Computed values

tetragonal CuGaSe2(110)/cubic GaAs(110) junction | HSE06 | ΔE_v (CuGaSe2 relative to GaAs): -0.25 eV
tetragonal ZnSnP2(110)/tetragonal AgInS2(110) junction | r²SCAN+rVV10 with HSE06 band edges (remark: not checked against measurements) | ΔE_v (ZnSnP2 relative to AgInS2): 0.52 eV | ΔE_c (ZnSnP2 relative to AgInS2): 0.78 eV